At the rev-vdW-DF2 level, the band of the Hf-N stretch of N bonded to two C and Hf (mixed with the rock of CH3 bonded to N; symmetric N-C stretch of CH3 bonded to N; one mode per cell) at the reacting site before the step O-H* + (O)2Hf(C5H5)(NMe2)* → (O)3Hf(C5H5)* + HNMe2 (earlier: HfCp(NMe2)3 binds at O-H and loses NMe2 as HNMe2, then the grafted group loses NMe2 as HNMe2 to another O-H) on SiO2 (amorphous, surface OH: 4.1 nm⁻²) (1.5 nm² supercell) (remark: one small patch, and a learned potential made the glass) shows a mean length of the bonds involved in the stretch of 2.015 Å.